When Mn3FeCr8O16 (space group Cm) is calculated with r²SCAN+U, the single-crystal elastic constant C11 is 299 GPa, the single-crystal elastic constant C12 is 141 GPa, the single-crystal elastic constant C13 is 129 GPa, the single-crystal elastic constant C22 is 296 GPa, the single-crystal elastic constant C23 is 127 GPa and the single-crystal elastic constant C33 is 311 GPa.

When Y4Ir3Ag (space group R-3m, rhombohedral) is calculated with DFT-r2SCAN, the ρλ along the worst axis is 15.2 ×10⁻¹⁶ Ω m².